* H/Ge(111) at a coverage of one H on every top-layer Ge atom, etch step (*Ge)2Ge(OH)2 + H2O(g) + NH3(g) → (*Ge)Ge(OH)3 + *GeH + NH3(g) (H2O breaking the Ge-Ge back bond, with NH3 as the proton's relay; once the site has reacted with 1 H2O), supercell cross-section 1.25 nm²: rev-vdW-DF2//r2SCAN+rVV10 (remark: r2SCAN+rVV10 missed its lab check on barriers; a higher saddle may lie on the way; the saddle covers only a later part of the step; the saddle covers only part of the step) reverse activation energy relative to the adsorbed products 0.81 eV
* clean W(110), reaction NMe2* + H* → HNMe2 (ligand's removal by adsorbed hydrogen; following HNMe2 → NMe2* + H*), periodic surface cell, 1.13 nm²: RPBE//r2SCAN+rVV10 (remark: not checked against measurements; its electronic state is in doubt) reverse activation energy from the adsorbed products 0.89 eV
* Ge dangling bond back-bonded to three Ge atoms near the GeO₂/Ge(001) interface, 0.9 Å into the Ge from interface 1, total charge 0, reaction: Ge• + HF → Ge-F + H: HISS (remark: one path at one site in one model; a route with other bond changes is lower; the climb out of an intermediate well exceeds this barrier; more than one step, with one saddle converged; not checked against measurements) activation energy of the reverse reaction 0.06 eV
* amorphous SiO₂ surface with 1.4 free OH/nm², etch step (*O)2SiF2 + HF(g) + H2O(g) → (*O)SiF3 + *OH + H2O(g) (HF breaking the Si-O back bond, with H2O as the proton's relay; once the site has reacted with 1 HF), Si center, neighbors before reaction F (1.58 Å), F (1.58 Å), O (1.59 Å) and O (1.60 Å), scission of the 1.60 Å bond, 1.45 nm² cell: HSE06-D3(BJ)//r2SCAN+rVV10 with a ωB97M-V cluster correction (remark: r2SCAN+rVV10 missed its lab check on barriers; a higher saddle may lie on the way; one patch of a glass that a learned potential made; one site of one small amorphous model; the saddle covers only a later part of the step; the saddle covers only part of the step; the saddle may be that of another motion; the surface is metastable, as it has a lower form) reverse activation energy relative to the adsorbed products 0.81 eV
* V_O defect in the interface region of a-Al₂O₃ on a-SiO₂, 0.9 Å into the amorphous SiO2 from interface 1, total charge 0, reaction: Si-Si + H2O → Si-OH + H-Si: r2SCAN+rVV10 (remark: one path at one site in one model; an end point may not be fully relaxed; more than one step, with one saddle converged; the path dips below its end; the products have a lower arrangement; not checked against measurements) activation energy of the reverse reaction 1.22 eV
* a Si dangling bond (backed by two Si and one O) near the interface of HfO2 on Si(001), 0.4 Å into the Si from interface 1, the upper (001) face of Si against HfO2, total charge 0, reaction: Si• + NH3 → Si-NH2 + H: LC-ωPBE (remark: one path at one site in one model; the bonds that change differ from those named; the released atom ends up bonded, not free; the products have a lower arrangement; not checked against measurements) activation energy of the reverse reaction 0.56 eV
* Ge dangling bond back-bonded to three Ge atoms near the Al₂O₃/Ge(001) interface, 0.7 Å into the Ge from interface 1, the upper (001) face of Ge against Al2O3, total charge 0, reaction: Ge-H + H′2 → Ge-H′ + HH′: r2SCAN+rVV10 (remark: one path at one site in one model; an end point may not be fully relaxed; more than one step, with one saddle converged; HSE06 and r2SCAN have different tops; not checked against measurements) activation energy of the reverse reaction 0.87 eV
* bare ZnS(110) of the F4̄3m zinc-blende polymorph, etch step *Zn + *SH + HCl(g) → *Zn-Cl + H2S(g) (HCl turning SH into H2S; once the site has reacted with 1 HCl), 1.22 nm^2 surface supercell: rev-vdW-DF2//r2SCAN+rVV10 (remark: not checked against measurements; a barrierless path may exist; the product is barely a minimum) reverse activation energy from the adsorbed products 0.02 eV
* HfO₂ (amorphous, bare surface), reaction Hf(NMe2)4 → Hf(NMe2)3* + NMe2* (dissociative adsorption), slab area 1.19 nm² per cell: RPBE//r2SCAN+rVV10 (remark: r2SCAN+rVV10 missed its lab check on barriers; a higher saddle may lie on the way; one patch of a glass that a learned potential made; the saddle covers only a later part of the step; the saddle covers only part of the step; the saddle may be that of another motion) reverse barrier height 0.04 eV
* regular As-As bond near the Al₂O₃/As-terminated GaAs(001) interface, 1.5 Å into the GaAs from interface 2, the lower As-terminated (001) face of GaAs against Al2O3, total charge 0, reaction: As-As + H2O → As-OH + H-As: HISS (remark: one path at one site in one model; may include a change elsewhere in the stack; not checked against measurements) activation energy of the reverse reaction 1.68 eV
* O monovacancy near the interface of Al₂O₃-capped, In-terminated InP(001), 1.1 Å into the amorphous Al2O3 from interface 1, the upper cation-terminated (001) face of InP against Al2O3, total charge +1, reaction: H in the O vacancy → the vacancy + H on a nearby anion: r2SCAN (remark: one path at one site in one model; the end is hardly a minimum; the products have a lower arrangement; the end differs between HSE06 and r2SCAN; not checked against measurements) activation energy of the reverse reaction 0.01 eV, energy of reaction (final minus initial state) 1.36 eV
* an N dangling bond (backed by two Si) near the interface of nitrided SiO2 on Si(110), 0.3 Å into the amorphous SiO2 from interface 2, total charge 0, reaction: N-H → bare N + H on a nearby anion: HISS (remark: one path at one site in one model; the end is hardly a minimum; not checked against measurements) activation energy of the reverse reaction 0.05 eV, energy of reaction (final minus initial state) 2.45 eV
* pristine anatase TiO₂(001), etch step *TiF2 + HF(g) → *TiF2-F + H (on 1 F) (HF splitting its H-F bond; once the site has reacted with 2 HF), 1.28 nm^2 surface supercell: ωB97M-V//r2SCAN+rVV10 (remark: not checked against measurements; a barrierless path may exist; a higher saddle may lie on the way; a lower path may exist; other bonds change too; the product isn't quite the equation's; the saddle may be that of another motion; the surface is metastable, as it has a lower form) Ea,rev 1.44 eV
* hydroxylated MgO(111), with 13.1 bridging OH per nm², etch step *Mg + *OH + HCl(g) + H2O(g) → *Mg-Cl + H2O(g) + H2O(g) (HCl turning OH into H2O, with H2O as the proton's relay), 0.91 nm² cell: r2SCAN+rVV10 (remark: not checked against measurements; a higher saddle may lie on the way; a lower path may exist; the saddle covers only a later part of the step; the saddle covers only part of the step; the saddle may be that of another motion) activation barrier in the backward direction from an intermediate 0.46 eV
* Si(111), with one H on each top Si atom, etch step (*Si)3SiH + Br(g) → (*Si)3Si• + HBr(g) (Br• taking H), 1.15 nm² cell: RPBE//r2SCAN+rVV10 (remark: r2SCAN+rVV10 missed its lab check on barriers; a barrierless path may exist; semilocal DFT tends to lower or remove radicals' barriers; the product is barely a minimum; the saddle may be that of another motion) reverse activation energy relative to the adsorbed products 0.00 eV, effective barrier (largest energy rise from an earlier to a later state along the pathway, including desorption) 0.08 eV
* otherwise clean Si₀.₅Ge₀.₅(001)-(2×1) coherently strained to Si (−2.0% strain), reaction CH2* → CH* + H* (decomposition of an adsorbed fragment; the group's H moves to a surface Si atom that is two bonds from its site) bridging the two atoms of one dimer (Si and Si), periodic surface cell, 2.36 nm²: rev-vdW-DF2//r2SCAN+rVV10 (remark: r2SCAN+rVV10 missed its lab check on barriers; one random arrangement of the alloy) reverse reaction barrier 1.53 eV